Formula & Space group & Case & Functional & Theoretical specific capacity for lithium insertion [mAh/g] \\
\hline
NiRe2O8 & P-3m1 & element: Li & r2SCAN+U & 94 \\
Ni1 O8 P2 Ti1 & #14 & - & r2SCAN+U & 45 \\
Mg3 Mo1 O6 & #146 & - & DFT (r2SCAN) & 99 \\
K2 O8 P2 V1 & #100 & - & r2SCAN+U & 82 \\